First-principles data

Task: estimate the r2SCAN with semicore states result for a Ga atom (bonded to 5 O at 1.83 to 2.13 Å) in amorphous Ga-Zn oxide (Ga:Zn = 2:1) (defect-free, quenched sample 7) (remark: such values missed their lab check; a learned potential made the glass).
Answer: gallium-71 quadrupolar coupling C_Q 26.4 MHz